Task: estimate the LDA result for BaLiOH [P4/nmm] (remark: doubtful: it includes the strain energy of another functional's geometry).
Answer: energy of formation -1.70 eV/atom

Q: What does r²SCAN+D3(BJ) give for C<sub>2</sub>As<sub>2</sub>F<sub>12</sub>N<sub>2</sub>Te<sub>4</sub> [P2<sub>1</sub>/c] (pressurized to 8 GPa)?
A: The mean electron mass is 0.67 m_e.

Q: What does rev-vdW-DF2 give for Sn<sub>2</sub>VTiS<sub>8</sub> [P2/m] ((001) plane strained biaxially by -1%)?
A: The density of states within about 0.4 eV of the Fermi level is 0.395 states/eV per atom, the spin polarisation near the Fermi level is 30.62 %, the largest spin moment on one atom is 0.663 μB, the energy relative to the unstrained cell is 1.345 meV/atom and the mean in-plane stress, positive in tension is -0.918 GPa.

Q: What does LAK give for wolframite TaInO<sub>4</sub> (-1% uniaxial deformation along [100]) (remark: doubtful)?
A: The hole mass (harmonic mean over directions) is 2.128 m_e.

Task: estimate the HSE06 result for Ga<sub>2</sub>CuPtSr [P4/nmm].
Answer: theoretical band gap 0.00 eV

Task: estimate the PBEsol result for PbPd<sub>5</sub>P [P4/mmm] (remark: doubtful: two programs disagree under PBEsol).
Answer: refractive index at 193 nm 1.457

Q: What does r2SCAN give for FeCo4Pt6Rh [Pmm2]?
A: The net moment is 1.21 μB/atom.

Q: What does EAM (force field) give for Al<sub>3</sub>Cu<sub>3</sub>Co [R3m] (remark: doubtful: it relaxed to a cell whose proportions differ from the given one's by over 8%)?
A: The elastic constant C44 is 24.95 GPa, the Poisson's ratio (Hill average) is 0.360, the longitudinal speed of sound in a polycrystal is 4.750 km/s, the transverse speed of sound in a polycrystal is 2.224 km/s and the elastic Debye temperature is 310.3 K.

Task: estimate the r2SCAN result for ZnCd4Se2Te3 [Cm].
Answer: theoretical smallest direct gap 0.827 eV

Q: What does MACE-MPA-0 (machine-learned potential) give for LaRu3Ni2 [P6/mmm]?
A: The shear modulus (Hill average) is 44.83 GPa, the Young's modulus (Hill average) is 121.5 GPa, the elastic constant C11 is 174.2 GPa, the elastic constant C12 is 117.2 GPa, the elastic constant C13 is 107.0 GPa and the elastic constant C33 is 261.5 GPa.

Task: estimate the HSE06 result for Ir<sub>3</sub>Ca<sub>2</sub>As<sub>4</sub> [P4mm] (keeping the Ca<sub>2</sub>Co<sub>3</sub>As<sub>4</sub> lattice).
Answer: density of states within about 0.2 eV of the Fermi level 0.272 states/eV per atom

Q: What does revTPSS give for MnFe [Pm-3m] (remark: doubtful: it includes the strain energy of another functional's geometry)?
A: The energy of formation is 0.16 eV/atom.